Ti2SSe3 [Pm] (+3% uniaxial strain along [100]) was studied in r2SCAN+D3(BJ), where its lowest zone-center optical phonon frequency (negative if imaginary) equals -66.19 1/cm.
Na2SnCl4F2 [#12] was studied in r2SCAN meta-GGA, where its V/N equals 21.3 A^3/atom.
Within DFT-LDA, WPt2 [#139] (fixed TaPt2 cell) is found to have a density of states N(E) averaged over approximately EF ± 0.2 eV of 0.616 states/eV per atom and a Fermi velocity averaged over the Fermi surface of 2.265 10⁵ m/s.
MnAu7 [#139] was studied in MACE-MPA-0 (machine-learned potential) (remark: doubtful), where its Hill-averaged shear modulus GH equals 21.82 GPa, its Young's modulus (Voigt–Reuss–Hill average) equals 61.91 GPa, its ω_max(Γ) of the simulation cell equals 144.5 1/cm, its Voigt-Reuss-Hill Poisson ratio ν_VRH equals 0.418, its aggregate compressional wave velocity VP equals 3.050 km s⁻¹ and its vt (polycrystal) equals 1.142 km s⁻¹.
LiGeP [#156] was studied in DFT (PBEsol), where its electron effective mass equals 0.39 mₑ.
Ba3Tl2O5Se [P4/mmm] was studied in SevenNet-0 (machine-learned potential), where its V/N equals 21.4 A^3/atom.
Within DFT-LDA, Al4Pb [I4/m] is found to have a V/N of 19.6 A^3/atom.
Within PBEsol+SOC, Ba3Ti2Se6 [I4/mmm] (remark: doubtful) is found to have a total magnetic moment per atom of 0.05 μ_B/atom.
Within DFT (PBEsol), Mn2InSbO6 [#146] (remark: not the ground state) is found to have a total magnetic moment per atom of 0.99 μ_B/atom.
Within PET-MAD-S 1.6 (machine-learned potential), Pb2Si [#156] (remark: without LO-TO splitting) is found to have an ω_max(Γ) of 287 1/cm.
Measurements on Bi2GeO5 (orthorhombic, Cmc21) find an optical gap of 3.35 eV (powder, nanostructure, from absorption edge near 370 nm, nanosheet microflowers, UV-vis diffuse reflectance). Bi2GeO5 [#36] ((001) biaxial strain, ε = +2%) was studied in DFT (PBEsol), where its computed lowest direct bandgap equals 2.536 eV.
Within mBEEF, ScAgGa [#187] is found to have a density of states N(E) averaged over approximately EF ± 0.2 eV of 0.650 states/eV per atom and a Fermi velocity averaged over the Fermi surface of 4.600 10⁵ m/s.